Computed values

bare GaAs(110), Sn atom (bonded to 3 N, and to As of the surface) of intact adsorbed Sn(NMe2)4, coverage 0.74 per nm² by HSE06 ΔSCF on r2SCAN+rVV10 geometries (remark: its lab check passed, but had no case like this; partly dissociated, with a bond stretched by over 18%; its calibration, in a metal, may not carry over) => Sn 3d5/2 binding energy (referenced to the vacuum level of the adsorbate-free surface, calibrated to one measured line) 491.13 eV
pristine copper (100) substrate, Sn atom (in C6H18N3Sn; bonded to 3 N, and to 2 Cu of the surface) of reacted Sn(NMe2)4 (split into C6H18N3Sn (on Cu) and C2H6N (on Cu)), adsorbed at a surface density of 0.99 × 10¹⁴ per cm² by RPBE ΔSCF on r2SCAN+rVV10 geometries (remark: its lab check passed, but had no case like this; its calibration, in a metal, may not carry over; other products may be lower) => EB(Sn 3d5/2) (EF = 0, calibrated to one experimental line) 485.39 eV
β-phase Ga₂O₃ (010) facet with a hydroxyl layer of 5.8 terminally bound and 5.8 bridge-bonded OH per nm², Sn atom (in C4H12N2Sn; bonded to 2 N, and to 4 O of the surface) of the adsorbed product of the step O-H* + O-Sn(NMe2)3* → (O)2Sn(NMe2)2* + HNMe2 (earlier: Sn(NMe2)4 binds at O-H and loses NMe2 as HNMe2), adsorbed at a surface density of 0.73 × 10¹⁴ per cm² by r2SCAN ΔSCF on r2SCAN+rVV10 geometries (remark: its lab check passed, but had no case like this; its calibration, in a metal, may not carry over; the product may have lower forms) => Sn 3d5/2 binding energy (referenced to the vacuum level of the adsorbate-free surface, calibrated to one measured line) 491.13 eV